{"compound": "InTe", "space_group": "Fm-3m", "method": "r2SCAN+rVV10", "lightness (L*)": 73, "colour parameter a*": -10, "b*": -14, "CIE 1976 a,b chroma": 17}